Calculations on ZrPN3 (Amm2) with r2SCAN meta-GGA yield an energy of formation of -1.0 eV per atom. With GFN1-xTB (tight binding), we obtain for an ultrathin sheet of PtSSe a computed smallest direct gap of 1.378 eV. Calculations on Lu4PN3 (Pm-3m) with DFT (PBEsol) yield a volume of 15 Å³ per atom. With PBE+U, we obtain for α-FeSO4 (+2.4% [100] uniaxial strain) a largest spin moment on one atom of 3.616 μB. In the lab, unstrained FeSO4 (CrVO4 type, Cmcm) shows an ordered moment of 4.1 μB (for Fe).